DFT results

| compound | case | functional | remark | result |
|---|---|---|---|---|
| low-density a-InGaZnO4 (ρ = 4.75 g/cm³) | Ga atom (neighbours O at 1.83, 1.89 and 1.96 Å; H at 1.57 Å; nearest metal Ga at 3.00 Å; 1.57 Å from the defect) at an O vacancy holding two H (charge +2; as one H on metal and a hydroxyl; the missing O was bonded to 1 Ga and 2 Zn; nearest metals Ga at 1.8 Å, Zn at 2.5 Å, Zn at 2.8 Å, In at 3.1 Å and Ga at 3.7 Å) | DFT (r2SCAN) | such values missed their lab check; a learned potential made the glass | gallium-71 quadrupolar coupling C_Q 32.3 MHz; asymmetry parameter of the nuclear quadrupole interaction 0.70 |
| a-In-Ga-O (cation ratio In:Ga = 1:2) | Ga atom (bonded to 5 O at 1.86 to 2.08 Å), melt-quench model no. 2, without defects | r2SCAN with semicore states | such values missed their lab check; a learned potential made the glass | gallium-71 quadrupolar coupling C_Q -16.3 MHz |
| amorphous In-Ga-Zn oxide (In:Ga:Zn = 1:3:2) | Ga atom (bonded to 4 O; 3.98 Å from the defect) at an O vacancy holding one H (charge -1; as H on metal; the missing O was bonded to 1 In and 2 Ga; nearest metals Ga at 1.5 Å, Ga at 1.7 Å, In at 2.7 Å, Zn at 3.1 Å and In at 3.5 Å) | HSE06 on r2SCAN geometries | such values missed their lab check; a learned potential made the glass; metals trap two of the electrons, and in HSE06 such forms are almost never as stable as charge +1 | gallium-71 quadrupolar coupling C_Q 9.9 MHz |
| amorphous Ga2O3 | Ga atom (bonded to 4 O; to 5 O without the defect; 2.23 Å from the defect) at an O vacancy (charge 0; the missing O was bonded to 3 Ga; nearest metals Ga at 1.5 Å, Ga at 1.7 Å, Ga at 2.2 Å, Ga at 3.3 Å and Ga at 3.5 Å) | LAK on r2SCAN geometries | such values missed their lab check; a learned potential made the glass | gallium-71 quadrupolar coupling C_Q -22.0 MHz |
| amorphous indium gallium zinc oxide with an atomic ratio of In:Ga:Zn = 1:1:2 | Ga atom (bonded to 4 O at 1.80 to 1.91 Å), melt-quench model no. 4, without defects | HSE06 on r2SCAN geometries | such values missed their lab check; a learned potential made the glass | gallium-71 quadrupolar coupling C_Q 19.3 MHz |
| amorphous indium gallium zinc oxide with an atomic ratio of In:Ga:Zn = 1:3:6 | Ga atom (bonded to 4 O at 1.83 to 1.92 Å), melt-quench model no. 4, without defects | r2SCAN with semicore states | such values missed their lab check; a learned potential made the glass | gallium-71 quadrupolar coupling C_Q -11.5 MHz |
| a-In-Ga-O (cation ratio In:Ga = 3:1) | Ga atom (bonded to 6 O at 1.92 to 2.25 Å), melt-quench model no. 4, without defects | DFT (r2SCAN) | such values missed their lab check; a learned potential made the glass; the sign means little, as η is near 1 | gallium-71 quadrupolar coupling C_Q -8.1 MHz; asymmetry parameter of the nuclear quadrupole interaction 0.95 |
| amorphous indium gallium zinc oxide with an atomic ratio of In:Ga:Zn = 1:2:1 | Ga atom (bonded to 4 O; 3.18 Å from the defect) at an O vacancy holding two H (charge +2; as one H on metal and a hydroxyl; the missing O was bonded to 2 In, 1 Ga and 1 Zn; nearest metals Zn at 2.0 Å, Ga at 2.1 Å, In at 2.5 Å, In at 2.9 Å and Ga at 3.2 Å) | HSE06 on r2SCAN geometries | such values missed their lab check; a learned potential made the glass | gallium-71 quadrupolar coupling C_Q 15.1 MHz |
| a-Ga-Zn-O (cation ratio Ga:Zn = 5:1) | Ga atom (bonded to 4 O; 3.85 Å from the defect) at an O vacancy holding one H (charge +1; as H on metal; the missing O was bonded to 3 Ga; nearest metals Ga at 1.8 Å, Ga at 2.2 Å, Ga at 2.4 Å, Ga at 3.3 Å and Ga at 3.5 Å) | HSE06 on r2SCAN geometries | such values missed their lab check; a learned potential made the glass | gallium-71 quadrupolar coupling C_Q 23.1 MHz |
| amorphous indium gallium zinc oxide with an atomic ratio of In:Ga:Zn = 1:4:1 | Ga atom (bonded to 4 O at 1.82 to 1.86 Å), melt-quench model no. 1, without defects | r2SCAN with semicore states | such values missed their lab check; a learned potential made the glass | gallium-71 quadrupolar coupling C_Q 10.1 MHz |
| amorphous indium gallium zinc oxide with an atomic ratio of In:Ga:Zn = 2:1:1 | Ga atom (bonded to 5 O; to 4 O without the defect; 3.51 Å from the defect) at an O vacancy (charge 0; the missing O was bonded to 1 Ga and 2 Zn; nearest metals Ga at 1.6 Å, Zn at 1.6 Å, Zn at 2.8 Å, Zn at 3.0 Å and Zn at 3.3 Å) | HSE06 on r2SCAN geometries | such values missed their lab check; a learned potential made the glass; the sign means little, as η is near 1 | gallium-71 quadrupolar coupling C_Q 13.0 MHz |
| a-In-Ga-O (cation ratio In:Ga = 1:1) | Ga atom (bonded to 4 O; 3.57 Å from the defect) at interstitial H (charge +1; as a hydroxyl; nearest metals Ga at 2.5 Å, Ga at 2.7 Å, In at 2.7 Å, In at 2.7 Å and Ga at 2.8 Å) | HSE06 on r2SCAN geometries | such values missed their lab check; a learned potential made the glass | gallium-71 quadrupolar coupling C_Q 16.0 MHz |
| amorphous indium gallium zinc oxide with an atomic ratio of In:Ga:Zn = 2:2:1 | Ga atom (bonded to 5 O at 1.85 to 2.11 Å), melt-quench model no. 4, without defects | DFT (r2SCAN) | such values missed their lab check; a learned potential made the glass | gallium-71 quadrupolar coupling C_Q -14.4 MHz; asymmetry parameter of the nuclear quadrupole interaction 0.70 |
| amorphous indium gallium zinc oxide with an atomic ratio of In:Ga:Zn = 2:1:2 | Ga atom (bonded to 5 O; 3.28 Å from the defect) at an O vacancy (charge +2; the missing O was bonded to 1 In and 2 Ga; nearest metals Ga at 2.6 Å, In at 2.7 Å, Ga at 2.8 Å, Zn at 3.3 Å and Ga at 3.3 Å) | LAK on r2SCAN geometries | such values missed their lab check; a learned potential made the glass | gallium-71 quadrupolar coupling C_Q 14.7 MHz |
| a-In-Ga-O (cation ratio In:Ga = 1:5) | Ga atom (bonded to 5 O at 1.87 to 1.99 Å), melt-quench model no. 2, without defects | r2SCAN with semicore states | such values missed their lab check; a learned potential made the glass | gallium-71 quadrupolar coupling C_Q 17.9 MHz |
| amorphous indium gallium zinc oxide with an atomic ratio of In:Ga:Zn = 2:1:3 | Ga atom (bonded to 4 O; 3.61 Å from the defect) at an O vacancy holding two H (charge 0; as two H on metals; the missing O was bonded to 1 In and 2 Zn; nearest metals Zn at 2.2 Å, In at 2.2 Å, Zn at 2.4 Å, In at 2.9 Å and Zn at 3.2 Å) | DFT (r2SCAN) | such values missed their lab check; a learned potential made the glass | gallium-71 quadrupolar coupling C_Q 13.4 MHz; asymmetry parameter of the nuclear quadrupole interaction 0.37 |
| amorphous In-Ga-Zn oxide (In:Ga:Zn = 3:2:1) | Ga atom (neighbours O at 1.83, 1.85, 1.86 and 1.92 Å; nearest metal Zn at 2.79 Å; 2.92 Å from the defect) at interstitial H (charge +1; as a hydroxyl; nearest metals In at 2.5 Å, In at 2.7 Å, In at 2.7 Å, In at 2.9 Å and Ga at 2.9 Å) | DFT (r2SCAN) | such values missed their lab check; a learned potential made the glass; the sign means little, as η is near 1 | gallium-71 quadrupolar coupling C_Q -15.9 MHz; asymmetry parameter of the nuclear quadrupole interaction 0.94 |
| amorphous indium gallium zinc oxide with an atomic ratio of In:Ga:Zn = 4:1:1 | Ga atom (bonded to 4 O at 1.83 to 1.88 Å), melt-quench model no. 1, without defects | r2SCAN with semicore states | such values missed their lab check; a learned potential made the glass | gallium-71 quadrupolar coupling C_Q -14.2 MHz |